First-principles data

Within HSE06-D3(BJ)//r²SCAN+rVV10 with a ωB97M-V cluster correction, the etch step (*O)3Zr(OH) + HCl(g) → (*O)3ZrCl + H2O(g) (HCl replacing OH; Zr in place of the reacting Si atom) on α-cristobalite SiO₂(101) at a single-silanol coverage of 4.9 groups/nm² (1.63 nm² surface cell) (remark: not checked against measurements) is found to have an initial-state adsorption energy Ead (negative for binding) of -0.53 eV.

Within HSE06 on r²SCAN geometries, Au interstitial at the 90° Shockley partial dislocation in silicon (Si) in Fd-3m (Burgers vector 1/6⟨112⟩, line along ⟨110⟩, glide plane (111), core structure: glide set, with the single-period reconstruction, one defect per 15.4 Å of line) (remark: the same calculation in r2SCAN missed its lab check; the clean core has a lower form, which was corrected for) is found to have a segregation energy to the dislocation for charge state +1, sign chosen so that positive means attraction of 1.50 eV and a segregation energy to the dislocation for charge state -1, sign chosen so that positive means attraction of 2.10 eV.

the reaction Ru(CH2CHCHCH2)(PhEt)* → Ru(cyclo[C(CHCH3)CHCHCHCHCH])(CH2CHCHCH2)* + H* on Ru(0001) precovered with 0.6 PhEt per nm² (1.59 nm² cell, PhEt: ethylbenzene) was studied in optB88-vdW//rev-vdW-DF2 (remark: the same calculation in rev-vdW-DF2 missed its lab check on clean surfaces' barriers; a bond is so stretched that an adsorbate may be little more than its pieces; the barrier may be far too high, as the path may not begin at the reactant's lowest pose), where its Ea from the adsorbed reactant equals 0.72 eV.

Within hybrid DFT (HSE06), a pair made of substitutional C on the P site and substitutional C on the P site in indium phosphide (InP) (charge +1, spin 1/2, about Cs symmetry, nucleus: P with 4 In at 2.54 to 2.60 Å, 2.56 Å from the atom with the most spin, mean of 2 alike) (remark: this charge is never the stable one; the isotropic part lacks core polarization) is found to have an isotropic ³¹P hyperfine coupling constant of 71.6 MHz and an anisotropic part of the ³¹P hyperfine tensor, (A∥ − a_iso)/2 of 15.1 MHz.

A pair made of substitutional Sc on the Al site and a native N interstitial in aluminum nitride (AlN) (charge 0, spin 1/2, about Cs symmetry, nucleus: Al with 4 N at 1.87 to 1.90 Å, 4.49 Å from the atom with the most spin, mean of 2 alike) was studied in hybrid DFT (HSE06) (remark: the isotropic part lacks core polarization), where its ²⁷Al Fermi contact coupling A_iso equals 12.0 MHz and its axial part b of the aluminum-27 hyperfine interaction (A∥ = A_iso + 2b) equals 1.26 MHz.

gaseous InI (name: indium monoiodide) was studied in binary-encounter-Bethe (BEB) theory on G0W0 levels//ωB97X-D3(BJ) (remark: not checked against measurements), where its electron ionization (EI) cross-section peak energy equals 54 eV.

Within BEEF-vdW on rescaled rev-vdW-DF2 geometries, a single tantalum atom in place of Ni in the top plane of the ferromagnetic Ni (100) surface (remark: the same calculation in rev-vdW-DF2 missed its lab check on pure metals) is found to have an E_sub (Ta from Ta(s), Ni to FM Ni(s)) of -0.47 eV and a ΔE_seg (this site minus the equivalent site at 5.2 Å depth) of 0.44 eV.

An ordered monolayer of the alcohol C10H5F17O (R-OH → RO* + ½ H2, R = 1H,1H,2H,2H-perfluorodecyl) on bare Pt(111) was studied in r²SCAN+rVV10 on rev-vdW-DF2 geometries (remark: not checked against measurements; a small difference, which magnifies errors), where its differential reaction energy per molecule from 2.50 to 3.00 molecules/nm² (negative = favorable) equals -0.7 eV and its differential reaction energy per molecule from 3.00 to 3.75 molecules/nm² (negative = favorable) equals -0.6 eV.

Within DFT (r2SCAN), a pair made of substitutional Nb on the Hf site and substitutional S on the O site in monoclinic hafnium oxide (charge state +1, at the O site coordinated by 3 Hf at 2.04–2.14 Å) (remark: such values missed their lab check, which had only other elements; the frozen core may make Hf's shifts 10 to 20% too large) is found to have a mean initial-state Hf 4f binding energy shift of 2 atoms at 3.0 Å from the defect centre, relative to the pristine crystal of 0.27 eV, an initial-state Hf 4f core-level shift ΔEB with respect to the perfect crystal for the atom at 3.3 Å from the defect centre of 0.34 eV, an initial-state Hf 4f core-level shift ΔEB with respect to the perfect crystal for the atom at 3.4 Å from the defect centre of 0.13 eV and an initial-state Hf 4f core-level shift ΔEB with respect to the perfect crystal for the atom at 4.3 Å from the defect centre of 0.36 eV.

calcium-doped Hf₀.₅Zr₀.₅O₂, antipolar orthorhombic phase (Pbca), 6.25% of cation sites doped, 3.12% of oxygen sites vacant as compensation (+2% biaxial strain relative to the polar phase's (111) plane, lowest-energy orientation for this phase, one Hf₁₅Zr₁₅Ca₂O₆₂ SQS cell) was studied in DFT-LDA (remark: not checked against measurements), where its pseudocubic lattice parameter, shortest axis equals 5.021 Å, its intermediate axis length of the pseudocubic unit cell equals 5.090 Å and its longest edge of the pseudocubic cell equals 5.246 Å.

Within r²SCAN+rVV10, a shorted capacitor of tetragonal (P4mm) PbZr0.5Ti0.5O3 (001) between Cr(001) electrodes (16 cation planes thick, ending in (Zr,Ti)O2 below and PbO above, ordered alloy, bcc Cr strained to fit the film, abrupt single-domain model) (remark: not checked against measurements; carriers spilled into the film in r2SCAN+rVV10, so barriers and fields reflect a pinned band edge, not the interface) is found to have a top electrode (TE) bias at which neither polarisation direction is energetically favoured (first-order approximation) of -0.10 V.

Within RPBE-D3//r²SCAN+rVV10, HNMe2 adsorbed on bare amorphous Al2O3 (coverage 0.90 per nm², intact) (remark: not checked against measurements; one small patch, and a learned potential made the glass) is found to have an Ead (negative values indicate attraction to the surface) of -1.70 eV.

Within DFT (r2SCAN), an O atom (neighbours In at 2.10 Å (which has 5 O), In at 2.12 Å (6 O), In at 2.13 Å (5 O), In at 2.56 Å (6 O); 2.59 Å from the defect) at interstitial H (charge -1; as H on metal; nearest metals Ga at 1.5 Å, In at 2.5 Å, Ga at 2.6 Å, Ga at 3.1 Å and In at 3.4 Å) in amorphous In-Ga-O with In:Ga = 2:1 (remark: not checked against measurements; a learned potential made the glass; usually not the lowest form at this charge; includes a lasting rearrangement of the glass; without the cell's charged background, about 0.2 eV higher per unit of positive charge; with the core hole its sign may differ) is found to have an initial-state contribution to the O 1s binding energy shift from the average over O atoms in the defect-free film of -0.29 eV and an initial-state contribution to the O 1s binding energy shift, referenced to the same atom with no defect present of -0.38 eV.

the sublimation Al3(C5Me5)3H6(s) → Al3(C5Me5)3H6(g) (molecular crystal, space group Pna21, 4 formula units per primitive cell) was studied in r²SCAN+rVV10//rev-vdW-DF2 (remark: the same calculation in rev-vdW-DF2 missed its lab check on differences between like compounds), where its electronic sublimation energy (no vibrational corrections) equals 178.7 kJ mol⁻¹ and its sublimation enthalpy at 298 K from the static energy with a −2RT correction equals 173.8 kJ mol⁻¹.

Substitutional Y on the Ge site in tetragonal germanium dioxide (N↑ − N↓ equivalent to 1 μB at q = 0 and 0 μB at q = -1) was studied in DD-r²SCAN (remark: such values missed their lab check), where its accepting-mode phonon energy ħΩ for charge state 0, along the 0/-1 configuration coordinate equals 29 meV, its E(q = -1, Req of q = 0) − E(q = -1, Req of q = -1) equals 1.51 eV, its Huang–Rhys factor in charge state -1, starting from the geometry of charge state 0 equals 40, its accepting-mode phonon energy ħΩ for charge state -1, along the 0/-1 configuration coordinate equals 32 meV and its FWHM at 0 K of the luminescence from electron capture by a centre of charge 0 equals 0.60 eV.

Sn(NMe2)4 adsorbed on bare Cu2O(111) (molecularly adsorbed at 0.81 per nm²) was studied in r²SCAN+rVV10, where its net Bader charge of the adsorbate equals 0.15 e and its adsorbate-induced shift of the vacuum level equals -0.85 eV.